At the scalar-relativistic r²SCAN level, an isolated pair of neutral Se and Re atoms (lowest electronic state found, the interaction energy over the bare nuclei's repulsion) (remark: not checked against measurements) shows a screening function φ(0.8 Å) of 0.0113 and a screening function φ(0.9 Å) of 0.00778.